First-principles data

With r²SCAN, we obtain for an O atom (bonded to 1 In and 2 Ga; 2.45 Å from the defect) at interstitial H (charge +1; as a hydroxyl; nearest metals Ga at 2.4 Å, Ga at 2.6 Å, Ga at 2.7 Å, In at 2.8 Å and In at 2.9 Å) in non-crystalline In-Ga oxide of metal composition In:Ga = 1:5 (remark: not checked against measurements; a learned potential made the glass; without the cell's charged background, about 0.2 eV higher per unit of positive charge; with the core hole its sign may differ) an initial-state ΔBE(O 1s) vs. the O mean in the defect-free film of -0.12 eV and an initial-state O 1s core-level binding energy shift relative to the same atom in the defect-free structure of -0.04 eV.

Calculations on an O atom (bonded to 4 In; 2.98 Å from the defect) at an O vacancy with one H 2.5 Å away (charge -1; as H on metal; the missing O was bonded to 3 In; the metals nearest to the vacant site are In at 1.7 Å, In at 2.0 Å, In at 2.5 Å, In at 3.3 Å and In at 4.0 Å) in amorphous In2O3 with r²SCAN (remark: not checked against measurements; a learned potential made the glass; it may ionize in a larger cell; metals trap two of the electrons, and in HSE06 such forms are almost never as stable as charge +1; without the cell's charged background, about 0.2 eV higher per unit of positive charge; with the core hole its sign may differ) yield an initial-state ΔBE(O 1s) vs. the O mean in the defect-free film of 0.12 eV and an initial-state O 1s core-level binding energy shift relative to the same atom in the defect-free structure of 0.14 eV.

Calculations on an O atom (bonded to 1 In, 1 Ga and 1 Zn; 2.76 Å from the defect) at interstitial H (charge +1; as a hydroxyl; nearest metals Zn at 2.4 Å, Ga at 2.4 Å, Zn at 2.6 Å, In at 2.7 Å and Ga at 3.3 Å) in amorphous In-Ga-Zn oxide (In:Ga:Zn = 1:1:4) with r²SCAN (remark: not checked against measurements; a learned potential made the glass; includes a lasting rearrangement of the glass; without the cell's charged background, about 0.2 eV higher per unit of positive charge; with the core hole its sign may differ) yield an initial-state ΔBE(O 1s) vs. the O mean in the defect-free film of 0.40 eV and an initial-state O 1s core-level binding energy shift relative to the same atom in the defect-free structure of 0.06 eV.

Calculations on an O atom (bonded to 2 Ga and 2 Zn; 2.51 Å from the defect) at an O vacancy holding one H (charge -1; as H on metal; the missing O was bonded to 1 In, 1 Ga and 1 Zn; nearest metals Zn at 1.7 Å, Ga at 1.7 Å, In at 2.3 Å, In at 2.8 Å and Zn at 3.2 Å) in amorphous phase of In-Ga-Zn-O with 2:1:3 cation stoichiometry with r²SCAN (remark: not checked against measurements; a learned potential made the glass; it may ionize in a larger cell; metals trap two of the electrons, and in HSE06 such forms are almost never as stable as charge +1; without the cell's charged background, about 0.2 eV higher per unit of positive charge; with the core hole its sign may differ) yield an initial-state ΔBE(O 1s) vs. the O mean in the defect-free film of -0.23 eV and an initial-state O 1s core-level binding energy shift relative to the same atom in the defect-free structure of -0.28 eV.

With r²SCAN, we obtain for an O atom (of a hydroxyl; neighbours Zn at 1.88 Å (which has 4 O), In at 2.11 Å (6 O); H at 0.980 Å; 0.98 Å from the defect) at interstitial H (charge -1; as a hydroxyl; nearest metals Zn at 2.3 Å, Ga at 2.5 Å, In at 2.7 Å, In at 3.0 Å and Ga at 3.1 Å) in amorphous phase of In-Ga-Zn-O with 2:3:1 cation stoichiometry (remark: not checked against measurements; a learned potential made the glass; it may ionize in a larger cell; metals trap two of the electrons, and in HSE06 such forms are almost never as stable as charge +1; includes a lasting rearrangement of the glass; without the cell's charged background, about 0.2 eV higher per unit of positive charge; with the core hole its sign may differ) an initial-state ΔBE(O 1s) vs. the O mean in the defect-free film of 0.22 eV and an initial-state O 1s core-level binding energy shift relative to the same atom in the defect-free structure of 0.79 eV.

With r²SCAN, we obtain for an O atom (bonded to 1 Ga and 3 Zn; 3.96 Å from the defect) at interstitial H (charge -1; as H on metal; nearest metals Zn at 1.6 Å, Zn at 1.8 Å, Zn at 2.6 Å, Ga at 2.9 Å and Ga at 3.4 Å) in amorphous phase of In-Ga-Zn-O with 1:3:6 cation stoichiometry (remark: not checked against measurements; a learned potential made the glass; usually not the lowest form at this charge; includes a lasting rearrangement of the glass; without the cell's charged background, about 0.2 eV higher per unit of positive charge; with the core hole its sign may differ) an initial-state ΔBE(O 1s) vs. the O mean in the defect-free film of -0.10 eV and an initial-state O 1s core-level binding energy shift relative to the same atom in the defect-free structure of -0.04 eV.

With r²SCAN, we obtain for an O atom (bonded to 1 In and 2 Ga; 3.86 Å from the defect) at an O vacancy (charge +2; the missing O was bonded to 3 Ga; nearest metals Ga at 2.4 Å, Ga at 2.8 Å, Ga at 2.9 Å, Ga at 3.2 Å and Ga at 3.3 Å) in amorphous In-Ga-Zn oxide (In:Ga:Zn = 1:4:1) (remark: not checked against measurements; a learned potential made the glass; includes a lasting rearrangement of the glass; without the cell's charged background, about 0.2 eV higher per unit of positive charge; with the core hole its sign may differ) an initial-state ΔBE(O 1s) vs. the O mean in the defect-free film of -0.19 eV and an initial-state O 1s core-level binding energy shift relative to the same atom in the defect-free structure of 0.06 eV.

Calculations on an O atom (bonded to 4 In; 3.18 Å from the defect) at an O vacancy with one H 2.8 Å away (charge -1; as H on metal; the missing O was bonded to 3 In; the metals nearest to the vacant site are In at 1.6 Å, In at 1.8 Å, In at 2.3 Å, In at 3.2 Å and Ga at 3.6 Å) in amorphous phase of In-Ga-Zn-O with 3:1:1 cation stoichiometry with r²SCAN (remark: not checked against measurements; a learned potential made the glass; it may ionize in a larger cell; metals trap two of the electrons, and in HSE06 such forms are almost never as stable as charge +1; without the cell's charged background, about 0.2 eV higher per unit of positive charge; with the core hole its sign may differ) yield an initial-state ΔBE(O 1s) vs. the O mean in the defect-free film of -0.16 eV and an initial-state O 1s core-level binding energy shift relative to the same atom in the defect-free structure of -0.07 eV.

Calculations on an O atom (bonded to 1 In and 2 Ga; to 2 In and 1 Ga without the defect; 2.67 Å from the defect) at interstitial H (charge -1; as H on metal; nearest metals Ga at 1.8 Å, In at 2.1 Å, In at 2.4 Å, In at 3.3 Å and Ga at 3.5 Å) in amorphous In-Ga oxide (In:Ga = 1:2) with r²SCAN (remark: not checked against measurements; a learned potential made the glass; usually not the lowest form at this charge; includes a lasting rearrangement of the glass; without the cell's charged background, about 0.2 eV higher per unit of positive charge; with the core hole its sign may differ) yield an initial-state ΔBE(O 1s) vs. the O mean in the defect-free film of -0.41 eV and an initial-state O 1s core-level binding energy shift relative to the same atom in the defect-free structure of 0.10 eV.

Calculations on an O atom (bonded to 4 Zn; 3.04 Å from the defect) at interstitial H (charge -1; as a hydroxyl; nearest metals Zn at 2.2 Å, Zn at 2.3 Å, Zn at 2.4 Å, Zn at 2.4 Å and Zn at 2.5 Å) in non-crystalline In-Zn oxide of metal composition In:Zn = 1:5 with r²SCAN (remark: not checked against measurements; a learned potential made the glass; metals trap two of the electrons, and in HSE06 such forms are almost never as stable as charge +1; includes a lasting rearrangement of the glass; without the cell's charged background, about 0.2 eV higher per unit of positive charge; with the core hole its sign may differ) yield an initial-state ΔBE(O 1s) vs. the O mean in the defect-free film of 0.07 eV and an initial-state O 1s core-level binding energy shift relative to the same atom in the defect-free structure of 0.05 eV.

Calculations on an O atom (bonded to 2 Ga and 1 Zn; 3.52 Å from the defect) at an O vacancy (charge 0; the missing O was bonded to 2 Ga and 2 Zn; nearest metals Zn at 1.5 Å, Ga at 1.5 Å, Zn at 2.3 Å, Ga at 2.3 Å and Ga at 3.5 Å) in amorphous phase of In-Ga-Zn-O with 1:3:2 cation stoichiometry with r²SCAN (remark: not checked against measurements; a learned potential made the glass; with the core hole its sign may differ) yield an initial-state ΔBE(O 1s) vs. the O mean in the defect-free film of 0.20 eV and an initial-state O 1s core-level binding energy shift relative to the same atom in the defect-free structure of -0.04 eV.

Calculations on an O atom (bonded to 1 In and 2 Ga; 2.92 Å from the defect) at an O vacancy (charge +2; the missing O was bonded to 1 In, 2 Ga and 1 Zn; nearest metals In at 2.3 Å, Ga at 2.3 Å, Ga at 2.4 Å, Zn at 2.9 Å and Ga at 3.0 Å) in amorphous phase of In-Ga-Zn-O with 3:2:1 cation stoichiometry with r²SCAN (remark: not checked against measurements; a learned potential made the glass; without the cell's charged background, about 0.2 eV higher per unit of positive charge; with the core hole its sign may differ) yield an initial-state ΔBE(O 1s) vs. the O mean in the defect-free film of 0.47 eV and an initial-state O 1s core-level binding energy shift relative to the same atom in the defect-free structure of 0.17 eV.

Calculations on an O atom (bonded to 1 In, 1 Ga and 1 Zn; 2.86 Å from the defect) at an O vacancy holding one H (charge -1; as H on metal; the missing O was bonded to 1 In, 1 Ga and 2 Zn; nearest metals In at 2.0 Å, Zn at 2.0 Å, Zn at 2.1 Å, Ga at 2.2 Å and Zn at 3.4 Å) in amorphous In-Ga-Zn oxide (In:Ga:Zn = 1:1:2) with r²SCAN (remark: not checked against measurements; a learned potential made the glass; metals trap two of the electrons, and in HSE06 such forms are almost never as stable as charge +1; without the cell's charged background, about 0.2 eV higher per unit of positive charge; with the core hole its sign may differ) yield an initial-state ΔBE(O 1s) vs. the O mean in the defect-free film of -0.26 eV and an initial-state O 1s core-level binding energy shift relative to the same atom in the defect-free structure of -0.41 eV.

With r²SCAN, we obtain for an O atom (bonded to 2 In; to 3 In without the defect; 1.59 Å from the defect) at interstitial H (charge -1; as a hydroxyl; nearest metals In at 2.6 Å, In at 2.6 Å, In at 2.9 Å, In at 3.2 Å and In at 3.5 Å) in non-crystalline In-Ga oxide of metal composition In:Ga = 3:1 (remark: not checked against measurements; a learned potential made the glass; metals trap two of the electrons, and in HSE06 such forms are almost never as stable as charge +1; without the cell's charged background, about 0.2 eV higher per unit of positive charge; with the core hole its sign may differ) an initial-state ΔBE(O 1s) vs. the O mean in the defect-free film of -0.76 eV and an initial-state O 1s core-level binding energy shift relative to the same atom in the defect-free structure of -0.44 eV.

Calculations on an O atom (bonded to 3 Ga; 2.89 Å from the defect) at an O vacancy holding one H (charge -1; as H on metal; the missing O was bonded to 3 Ga; nearest metals Ga at 1.9 Å, Ga at 1.9 Å, Ga at 2.0 Å, Ga at 2.6 Å and Ga at 3.2 Å) in a-Ga2O3 with r²SCAN (remark: not checked against measurements; a learned potential made the glass; metals trap two of the electrons; without the cell's charged background, about 0.2 eV higher per unit of positive charge; with the core hole its sign may differ) yield an initial-state ΔBE(O 1s) vs. the O mean in the defect-free film of 0.09 eV and an initial-state O 1s core-level binding energy shift relative to the same atom in the defect-free structure of -0.24 eV.

With r²SCAN, we obtain for an O atom (bonded to 1 Ga and 2 Zn; 2.68 Å from the defect) at an O vacancy (charge 0; the missing O was bonded to 1 In and 2 Ga; nearest metals Ga at 1.6 Å, Ga at 1.6 Å, In at 2.9 Å, Ga at 3.1 Å and Zn at 3.1 Å) in amorphous phase of In-Ga-Zn-O with 1:2:1 cation stoichiometry (remark: not checked against measurements; a learned potential made the glass; with the core hole its sign may differ) an initial-state ΔBE(O 1s) vs. the O mean in the defect-free film of -0.60 eV and an initial-state O 1s core-level binding energy shift relative to the same atom in the defect-free structure of -0.14 eV.